{"formula": "beta-Ga2O3", "sg": "C2/m", "case": "Li on Ga's site next to Ti on Ga's site, charge 0, spin 1/2, on the Ga site with 4 O at a mean 1.84 Å and the Ga site with 6 O at a mean 2.00 Å, about C1 symmetry, nucleus: Ga with 6 O at 1.92 to 2.08 Å, 2.01 Å from the atom with the most spin", "xc": "DD-PBE0 on HSE06 geometries", "remark": "the isotropic part lacks core polarization", "⁶⁹Ga isotropic hyperfine coupling [MHz]": -56.4, "anisotropic part (A∥ − a_iso)/2 of the ⁶⁹Ga hyperfine interaction [MHz]": -0.45}